Computed values

Within LDA, AlF5Li2 in P4/mmm (remark: without LO-TO splitting) is found to have an ω_max(Γ) of 884 cm^-1.

Within PBEsol, GaIn4Sb5 in Imm2 (remark: without LO-TO splitting) is found to have an ω_max(Γ) of 201 cm^-1.